According to r²SCAN, cubic cobalt aluminide [Pm-3m, No. 221] (under uniaxial tension along [211], all other stress components relaxed) (remark: run without spin, though a magnetic state lies lower at the highest stress) has a transverse strain (perpendicular to the load and to [01-1], at 1% tensile strain) of -0.2 %, a transverse strain (perpendicular to the load and to [01-1], at 2.5% tensile strain) of -0.3 %, a transverse strain (perpendicular to the load and to [01-1], at 5% tensile strain) of -0.6 %, a transverse strain (perpendicular to the load and to [01-1], at 7.5% tensile strain) of -0.8 %, a transverse strain (perpendicular to the load and to [01-1], at 10% tensile strain) of -0.9 % and a transverse strain (perpendicular to the load and to [01-1], at 12.5% tensile strain) of -1.0 %.
According to r²SCAN, cubic potassium tantalate [Pm-3m, No. 221] (cubic perovskite structure, stretched along [111] with the remaining stresses relaxed to zero) (remark: run without spin, though a magnetic state lies lower at the highest stress; past the first instability in r2SCAN) has a transverse strain (perpendicular to the load and to [1-10], at 1% tensile strain) of -0.3 %, a transverse strain (perpendicular to the load and to [1-10], at 2.5% tensile strain) of -0.7 %, a transverse strain (perpendicular to the load and to [1-10], at 5% tensile strain) of -1.3 %, a transverse strain (perpendicular to the load and to [1-10], at 7.5% tensile strain) of -2.0 %, a transverse strain (perpendicular to the load and to [1-10], at 10% tensile strain) of -2.5 % and a transverse strain (perpendicular to the load and to [1-10], at 12.5% tensile strain) of -3.1 %.